Computed values

crystal, space group, case, method, remark, result
cubic Ni-Co-Al compound NiCoAl, No. 216, -, DFT-LDA, -, electronic density of states near the Fermi level (within about 0.2 eV) 1.557 states/eV per atom; mean carrier speed at the Fermi energy 1.747 10⁵ m/s; near-EF spin polarization -66.96 %; maximum spin magnetic moment on a single atom 0.860 μ_B
cubic Li-In compound LiIn, No. 221, "(110) facet, 9.4 Å film", DFT-LDA, doubtful, electronic density of states near the Fermi level (within about 0.2 eV) 0.289 states/eV per atom
D019 NbCo3, -, "(0001) facet, 4.1 Å film", DFT (PBE), -, electronic density of states near the Fermi level (within about 0.2 eV) 1.964 states/eV per atom
orthorhombic Ni2AlSb (nickel aluminum antimonide), No. 31, "(100) facet, 5.8 Å film", DFT (PBE), -, electronic density of states near the Fermi level (within about 0.2 eV) 0.595 states/eV per atom
monoclinic Zr2Se3Te, No. 8, "freestanding sheet, 2 layers", DFT (PBE), doubtful, electronic density of states near the Fermi level (within about 0.2 eV) 0.137 states/eV per atom
orthorhombic Ta-Nb-W-Mo compound TaNbW2Mo2, No. 38, "(010) facet, 9.0 Å film", DFT (PBE), -, electronic density of states near the Fermi level (within about 0.2 eV) 0.708 states/eV per atom
V3B4, Immm, "(100) surface, 4.4 Å film", r2SCAN meta-GGA, -, electronic density of states near the Fermi level (within about 0.2 eV) 0.519 states/eV per atom
1T-PtSSe, -, -, r2SCAN meta-GGA, doubtful, electronic density of states near the Fermi level (within about 0.2 eV) 0.115 states/eV per atom
cubic Sc-Ag-Cd-Al compound ScAgCdAl, No. 216, "(110) facet, 9.4 Å film", DFT (PBEsol), -, electronic density of states near the Fermi level (within about 0.2 eV) 0.512 states/eV per atom
rhombohedral NbSe2 (niobium diselenide), No. 166, -, PBE+D3(BJ), -, electronic density of states near the Fermi level (within about 0.2 eV) 0.587 states/eV per atom; mean carrier speed at the Fermi energy 4.772 10⁵ m/s
tetragonal HfWO4 (hafnium tungsten oxide), No. 119, -, vdW-DF-cx, -, electronic density of states near the Fermi level (within about 0.2 eV) 0.493 states/eV per atom
Pd, -, "(111) film, about 11 Å thick", MS2, -, electronic density of states near the Fermi level (within about 0.2 eV) 2.001 states/eV per atom
orthorhombic Fe-Co-Ni compound Fe2CoNi, No. 47, -, DFT-LDA, -, electronic density of states near the Fermi level (within about 0.2 eV) 1.254 states/eV per atom; mean carrier speed at the Fermi energy 2.556 10⁵ m/s; near-EF spin polarization -14.06 %; maximum spin magnetic moment on a single atom 2.357 μ_B
Y-Ni compound YNi, -, "(001) slab, about 11 Å thick, with Si for the outermost Ni", PW91, -, electronic density of states near the Fermi level (within about 0.2 eV) 0.840 states/eV per atom
tetragonal Si3C2Ge, No. 119, "(100) facet, 9.8 Å film", PBEsol+D3(BJ), -, electronic density of states near the Fermi level (within about 0.2 eV) 0.130 states/eV per atom
orthorhombic MnWSi2 (manganese tungsten silicide), No. 38, -, DFT (PBEsol), -, electronic density of states near the Fermi level (within about 0.2 eV) 0.662 states/eV per atom; mean carrier speed at the Fermi energy 2.589 10⁵ m/s
cubic Ti-Ni-Al compound TiNi2Al, No. 225, -, DFT (PBEsol), -, electronic density of states near the Fermi level (within about 0.2 eV) 0.873 states/eV per atom; mean carrier speed at the Fermi energy 3.047 10⁵ m/s
B33 ZrNi, -, "(001) facet, 8.1 Å film", revPBE, -, electronic density of states near the Fermi level (within about 0.2 eV) 0.944 states/eV per atom
trigonal Co-Ni-Cu-Al compound CoNiCu2Al6, No. 156, "(11-20) facet, 6.1 Å film", r2SCAN meta-GGA, doubtful, electronic density of states near the Fermi level (within about 0.2 eV) 0.433 states/eV per atom
cubic Fe-Sn compound Fe3Sn, No. 225, "(110) facet, 4.2 Å film", DFT-LDA, -, electronic density of states near the Fermi level (within about 0.2 eV) 0.927 states/eV per atom; near-EF spin polarization -27.77 %; maximum spin magnetic moment on a single atom 2.429 μ_B
rhombohedral Hf3ZrN4 (hafnium zirconium nitride), No. 166, "(11-20) facet, 6.4 Å film", DFT (PBE), -, electronic density of states near the Fermi level (within about 0.2 eV) 0.480 states/eV per atom
bcc molybdenum, -, -, SCAN, -, electronic density of states near the Fermi level (within about 0.2 eV) 0.549 states/eV per atom; mean carrier speed at the Fermi energy 8.534 10⁵ m/s
TaB2, -, "(11-20) film, about 9 Å thick", r2SCAN meta-GGA, -, electronic density of states near the Fermi level (within about 0.2 eV) 0.263 states/eV per atom
TiGeSi, Fdd2, "(110) surface, 8.5 Å film", DFT-LDA, -, electronic density of states near the Fermi level (within about 0.2 eV) 0.518 states/eV per atom
TaAl, R-3m, "(11-20) surface, 4.4 Å film", DFT (PBE), -, electronic density of states near the Fermi level (within about 0.2 eV) 0.827 states/eV per atom
cubic MnS (manganese monosulfide), No. 225, "(001) facet, 14.9 Å film", DFT (PBEsol), not the ground state, electronic density of states near the Fermi level (within about 0.2 eV) 0.560 states/eV per atom; near-EF spin polarization -23.97 %; maximum spin magnetic moment on a single atom 4.004 μ_B
stage-1 LiC6, -, "(10-10) facet, 11.2 Å film", MS2, -, electronic density of states near the Fermi level (within about 0.2 eV) 0.260 states/eV per atom
K, -, "(0001) film, about 8 Å thick, with Cs for the outermost K", PBE+D3(BJ), -, electronic density of states near the Fermi level (within about 0.2 eV) 0.985 states/eV per atom
monoclinic BaSrRh4Ge4 (barium strontium rhodium germanide), No. 12, -, DFT (PBEsol), -, electronic density of states near the Fermi level (within about 0.2 eV) 0.285 states/eV per atom; VRH shear modulus G 54.71 GPa; E_Hill 134.7 GPa; ν_VRH 0.231; longitudinal sound speed in the polycrystalline material 4.439 km/s; transverse sound velocity vt of the polycrystalline aggregate 2.626 km/s
trigonal W-Co-Al compound WCoAl, No. 151, -, r2SCAN meta-GGA, -, electronic density of states near the Fermi level (within about 0.2 eV) 0.644 states/eV per atom
orthorhombic TiNbSi2 (titanium niobium silicide), No. 71, "(100) facet, 3.6 Å film", DFT (PBEsol), -, electronic density of states near the Fermi level (within about 0.2 eV) 1.154 states/eV per atom
orthorhombic Ta2NbN3 (tantalum niobium nitride), No. 38, "(010) facet, 8.8 Å film", r2SCAN meta-GGA, -, electronic density of states near the Fermi level (within about 0.2 eV) 0.482 states/eV per atom